Simulation summary

When Fe5Co2Pt [No. 119] is calculated with DFT-r2SCAN (remark: doubtful: the cells may differ in a second way, such as a distortion that only some of them made, so their differences needn't come from the stated change), the magnetic moment is 2.2 μB per atom.